Calculated properties

reaction Ta((CH3)3CN)(CH3NCH2)(N(CH3)2)2* → Ta((CH3)3CN)(N(CH3)2)2* + CH3NCH2* on N-terminated ε-TaN(10-11) | harmonic transition-state theory on RPBE//rev-vdW-DF2 | log10 of the forward rate coefficient in s⁻¹ at 200 °C 11.1 | log10 of the forward rate coefficient in s⁻¹ at 300 °C 11.4 | log10 of the forward rate coefficient in s⁻¹ at 400 °C 11.6 | log10(k_rev/s⁻¹) at 300 °C, per site at unit coverages -4.6